Within DFT-HSE06, a Cu interstitial defect in β-platinum dioxide (remark: further charges may be stable) is found to have a double donor level (2+/1+) above Ev of 1.28 eV and a double donor level (2+/1+) below Ec of 0.76 eV.